Calculated properties

With DFT-PBEsol, we obtain for Fe$_3$MoO$_{12}$Sr$_4$ (P4/mmm) (+3% strain applied along the [100] axis) (remark: doubtful) an E$_{strained}$ − E$_{unstrained}$ of 6.530 meV per atom. Calculations on CdHgBe3Se5 (Imm2) (-2.4% uniaxial strain along [100]) with DFT-PBE yield a maximum first-shell Hg–neighbour separation r$_{max}$ of 2.667 Å and an average transverse strain of 0.589 %. Calculations on Ga3P2As (P3m1) with PBE+D3(BJ) (remark: doubtful: it includes the strain energy of another functional's geometry) yield a ΔH$_f$ of -0.4 eV/atom. Calculations on CGeTi$_2$ MAX phase (P6$_3$/mmc) (-2.25% strain applied along the [0001] axis) with PET-OMat-S (machine-learned potential) yield an average volume per atom of 13 Å³ per atom.